DFT results

crystal, case, method, silicon Bader net charge at a total defect charge of -1 [e]
zincblende BAs, substitutional silicon impurity at the arsenic site, r2SCAN, 2.21